DFT results

Within LAK on r2SCAN geometries, a Ga atom (bonded to 5 O; 2.69 Å from the defect) at interstitial H (charge +1; as a hydroxyl; nearest metals Zn at 2.5 Å, In at 2.6 Å, Zn at 2.6 Å, Ga at 2.7 Å and Zn at 2.9 Å) in InGaZnO₄ in a low-density amorphous state at 5.53 g/cm³ (remark: such values missed their lab check; a learned potential made the glass; the structure isn't a minimum in HSE06; includes a lasting rearrangement of the glass) is found to have a ⁷¹Ga NMR quadrupolar coupling parameter C_Q of 18.8 MHz.